Simulation summary

With DFT-r2SCAN, we obtain for orthorhombic CaUSi4 in Pmma (2/2 SL) (remark: not the ground state; doubtful: it relaxed to a cell whose proportions differ from the given one's by over 8%) an average volume per atom of 19.7 Å3/atom.

Calculations on trigonal CsRbAgCuTe2 in P3m1 (1/1 SL) with vdW-DF-cx yield an E_form of -0.58 eV per atom.

Calculations on monoclinic Ba3Ca3S5 in C2/m (2/2 SL) with DFT-r2SCAN yield a mean density of states in a window of roughly ±0.4 eV centred on EF of 0.334 states/eV per atom.

With DFT-PBEsol, we obtain for tetragonal MgAl2Se2S2 in P-4 (2/2 SL) (remark: doubtful) a hole effective mass mh* harmonically averaged over directions of 1.312 m_0.

With r2SCAN+SOC, we obtain for TiPtSi2 in Cmcm a mean density of states in a window of roughly ±0.4 eV centred on EF of 0.317 states/eV per atom.

Calculations on Heusler FeCo2Ge with PET-OMat-S (machine-learned potential) yield an arithmetic mean of the Voigt and Reuss shear moduli of 62.95 GPa, a polycrystalline Young's modulus (Hill) of 167.9 GPa, an elastic constant C11 of 208.8 GPa, an elastic constant C12 of 147.4 GPa, an elastic constant C44 of 101.3 GPa and a Poisson's ratio νH in the Hill approximation of 0.333.

With DFT-PBEsol, we obtain for orthorhombic MoWPt2Pd2 in Pmm2 (2/2 SL) an E_form of -0.28 eV per atom.

Calculations on tetragonal Fe2Pt3Ni in P4/mmm with DFT-PBEsol yield a mean density of states in a window of roughly ±0.4 eV centred on EF of 1.123 states/eV per atom, a spin polarisation near the Fermi level of -22.85 % and a maximum site-projected spin moment of 2.902 Bohr magnetons.